{"compound": "cubic molybdenum", "space_group": "No. 229", "system": "W-O pair (W on Mo's site and interstitial O), 108-site supercell, pair separation 3.54 Å, 2 common host neighbors, O coordinated by 6 Mo", "method": "PBEsol on rescaled r2SCAN geometries", "remark": "not checked against measurements", "binding energy (positive for attraction) [eV]": -0.015}
{"compound": "Rh", "space_group": "Fm-3m", "system": "F-O pair (F off-centre on a vacant Rh site and interstitial O), 108-site supercell, 3.93 Å apart, sharing 1 host neighbour, F beside 1 Rh, O beside 4 Rh", "method": "PBEsol on rescaled r2SCAN geometries", "remark": "not checked against measurements; may include binding to the vacancy beside F; the interaction reaches far, so further shells and periodic images may matter", "binding energy (positive for attraction) [eV]": 0.398}
{"compound": "one Br atom on free-standing graphene with a four-atom hole (one C and its three neighbours) whose 6 rim atoms each carry one H", "method": "RPBE-D3(0) on r2SCAN+rVV10 geometries", "remark": "barely checked against measurements", "E(host) + E(free atom) − E(host + atom) at the lowest-energy site [eV]": 1.40, "formation energy at the deepest site with ½ Br2 as reference [eV]": -0.29, "energy of the most stable site referenced to the pristine-sheet adatom [eV]": -0.60}
{"compound": "one lead atom on free-standing monolayer 1H-MoS2 with oxygen in place of one sulfur of the upper face", "method": "r2SCAN+rVV10", "remark": "this method missed its lab check", "depth of the deepest binding site below the free-atom energy (positive if bound) [eV]": 1.31, "energy at the penetration transition state, referenced to the free atom [eV]": 5.71, "energy change on moving one Pb atom from the bulk to its most stable site [eV]": 1.79, "energy change on moving one Pb atom from the bulk to the transition state for crossing the sheet [eV]": 8.82, "most favourable site energy, adatom on the perfect sheet taken as zero [eV]": -0.20, "energy relative to an adatom on the pristine sheet at the transition state for passing through [eV]": 6.83}
{"compound": "one hafnium atom on free-standing monolayer 1H-MoSe2 with oxygen in place of one selenium of the upper face", "method": "RPBE on r2SCAN+rVV10 geometries", "remark": "the same calculation in r2SCAN+rVV10 missed its lab check; at its deepest site the atom has taken the place of one Mo, which it pushed off; a lower state that displaces an atom of the sheet isn't counted", "depth of the deepest binding site below the free-atom energy (positive if bound) [eV]": 3.74, "most favourable site energy, adatom on the perfect sheet taken as zero [eV]": -2.27}
{"compound": "orthorhombic nickel monosilicide", "space_group": "No. 62", "system": "F-O pair (F off-centre on a vacant Si site and O off-centre on a vacant Ni site), MnP-type structure, 96-site supercell", "method": "DFT (r2SCAN)", "remark": "not checked against measurements; may include binding to the vacancies beside the guests; the two sharing one site, which wasn't tried, may be lower; the interaction reaches far, so further shells and periodic images may matter", "binding energy of the lowest-energy configuration found (positive = attractive) [eV]": 0.995}
{"compound": "hexagonal elemental ruthenium", "space_group": "No. 194", "system": "Cu-B pair (Cu on Ru's site and interstitial B), supercell with 96 lattice sites", "method": "DFT (r2SCAN)", "remark": "not checked against measurements", "binding energy of the lowest-energy configuration found (positive = attractive) [eV]": 0.237}
{"compound": "cubic wolfram", "space_group": "No. 229", "system": "C-O pair (interstitial C and interstitial O), supercell with 108 lattice sites", "method": "PBEsol on rescaled r2SCAN geometries", "remark": "not checked against measurements; the interaction reaches far, so further shells and periodic images may matter", "binding energy of the lowest-energy configuration found (positive = attractive) [eV]": 0.508}
{"compound": "Cu", "space_group": "Fm-3m", "system": "V-N pair (V on Cu's site and interstitial N), 108-site supercell, 3.04 Å apart, sharing 3 host neighbours, N beside 6 Cu", "method": "RPBE on rescaled r2SCAN geometries", "remark": "not checked against measurements; may not be converged with the k-mesh", "binding energy (positive for attraction) [eV]": -0.036}
{"compound": "one Nb atom on suspended single-layer 1H-MoSe2 with a vacancy cluster of one Mo plus three nearest-neighbour Se atoms, cut from the top face", "method": "HSE06+rVV10 on r2SCAN+rVV10 geometries", "remark": "the same calculation in r2SCAN+rVV10 missed its lab check", "depth of the deepest binding site below the free-atom energy (positive if bound) [eV]": 8.06, "energy at the penetration transition state, referenced to the free atom [eV]": -7.90, "most favourable site energy, adatom on the perfect sheet taken as zero [eV]": -5.79, "energy relative to an adatom on the pristine sheet at the transition state for passing through [eV]": -5.63}
{"compound": "one C atom on freestanding h-BN monolayer with a 6-atom vacancy cluster (one hexagon)", "method": "RPBE-D3(0) on r2SCAN+rVV10 geometries", "remark": "barely checked against measurements", "E(host) + E(free atom) − E(host + atom) at the lowest-energy site [eV]": 6.15, "energy of the most stable site referenced to the pristine-sheet adatom [eV]": -5.12}
{"compound": "isolated Pt atom on suspended defect-free single-layer 2H-MoS2, strained 6% biaxially in tension", "method": "HSE06+rVV10 on r2SCAN+rVV10 geometries", "remark": "the same calculation in r2SCAN+rVV10 missed its lab check", "depth of the deepest binding site below the free-atom energy (positive if bound) [eV]": 3.29, "energy at the penetration transition state, referenced to the free atom [eV]": -2.51}
{"compound": "one H atom on free-standing graphene with a single C vacancy whose 3 rim atoms are replaced by N", "method": "rev-vdW-DF2 on r2SCAN+rVV10 geometries", "remark": "barely checked against measurements", "E(host) + E(free atom) − E(host + atom) at the lowest-energy site [eV]": 4.85, "formation energy at the deepest site with ½ H2 as reference [eV]": -2.43, "energy of the most stable site referenced to the pristine-sheet adatom [eV]": -3.91}
{"compound": "cubic aluminium", "space_group": "No. 225", "system": "Mn-Mn pair (Mn on Al's site), supercell with 108 lattice sites", "method": "PBEsol on rescaled r2SCAN geometries", "remark": "the same calculation in r2SCAN missed its lab check on indium's pairs in Cu and Ag; may not be converged with the k-mesh", "binding energy of the lowest-energy configuration found (positive = attractive) [eV]": 0.073}
{"compound": "one Zr atom on free-standing monolayer h-BN with a four-atom hole (one N and its three neighbours) whose 6 rim atoms each carry one H", "method": "HSE06+rVV10 on r2SCAN+rVV10 geometries", "remark": "the same calculation in r2SCAN+rVV10 missed its lab check", "depth of the deepest binding site below the free-atom energy (positive if bound) [eV]": 1.17, "energy at the penetration transition state, referenced to the free atom [eV]": -0.05, "most favourable site energy, adatom on the perfect sheet taken as zero [eV]": -0.06, "energy relative to an adatom on the pristine sheet at the transition state for passing through [eV]": 1.06}
{"compound": "cubic ruthenium monoaluminide", "space_group": "No. 221", "system": "Si-O pair (Si on Al's site and interstitial O), CsCl-type structure, 108-site supercell", "method": "RPBE on rescaled r2SCAN geometries", "remark": "not checked against measurements", "binding energy of the lowest-energy configuration found (positive = attractive) [eV]": 0.006}
{"compound": "cubic nickel monoaluminide", "space_group": "No. 221", "system": "Ru-O pair (Ru on Ni's site and O off-centre on a vacant Ni site), CsCl-type, supercell with 108 lattice sites, 4.04 Å apart after relaxation, sites 2.86 Å apart in the perfect lattice, no host neighbours in common, O next to 4 Al and 1 Ni atoms", "method": "DFT (r2SCAN)", "remark": "not checked against measurements; may include binding to the vacancy beside O", "binding energy (positive for attraction) [eV]": -0.020}
{"compound": "single Cd atom on freestanding 1T-PtS2 monolayer with one S vacancy in the top S layer", "method": "HSE06+rVV10 on r2SCAN+rVV10 geometries", "remark": "the same calculation in r2SCAN+rVV10 missed its lab check", "depth of the deepest binding site below the free-atom energy (positive if bound) [eV]": 1.35, "energy at the penetration transition state, referenced to the free atom [eV]": 1.11, "most favourable site energy, adatom on the perfect sheet taken as zero [eV]": -1.13, "energy relative to an adatom on the pristine sheet at the transition state for passing through [eV]": 1.34}
{"compound": "one gallium atom on free-standing monolayer 1H-WS2 with oxygen in place of one sulfur of the upper face", "method": "rev-vdW-DF2 on r2SCAN+rVV10 geometries", "remark": "the same calculation in r2SCAN+rVV10 missed its lab check", "depth of the deepest binding site below the free-atom energy (positive if bound) [eV]": 1.22, "energy at the penetration transition state, referenced to the free atom [eV]": 4.75, "most favourable site energy, adatom on the perfect sheet taken as zero [eV]": -0.34, "energy relative to an adatom on the pristine sheet at the transition state for passing through [eV]": 5.63}
{"compound": "tetragonal copper dialuminide", "space_group": "No. 140", "system": "Cl-O pair (Cl off-centre on a vacant Al site and interstitial O), structure: θ phase, supercell: 96 sites, pair distance: 5.88 Å, shared host neighbours: none, Cl coordination: 3 Al, O coordination: 4 Al", "method": "PBEsol on rescaled r2SCAN geometries", "remark": "not checked against measurements; the lone Cl has another site of nearly the same energy; may include binding to the vacancy beside Cl; may not be converged with the k-mesh", "binding energy (positive for attraction) [eV]": 0.064}
{"compound": "one Si atom on free-standing monolayer h-BN with a single B vacancy", "method": "HSE06-D3(BJ) on r2SCAN+rVV10 geometries", "remark": "barely checked against measurements", "E(host) + E(free atom) − E(host + atom) at the lowest-energy site [eV]": 12.18, "energy of the most stable site referenced to the pristine-sheet adatom [eV]": -11.40}